{"compound": "N on O's site in amorphous InGaZnO4 (cooled at 270 K/ps)", "system": "at an O site originally bonded to Ga at 1.84 Å, Zn at 1.98 Å, Zn at 2.15 Å, In at 2.20 Å", "method": "DD-PBE0", "remark": "a learned potential made the glass; not checked against measurements, and a related check on crystals missed; a single hole may be bound too weakly; one site in one model", "effective electron–electron correlation energy U [eV]": 0.27}